YScAl3N5 (Imm2)
functional: GGA-PBE
remark: doubtful: the cell and its end members may not have kept one structure
mixing energy relative to YSc₄N₅ and YAl₄N₅ in the Immm structure: 71.79 meV atom⁻¹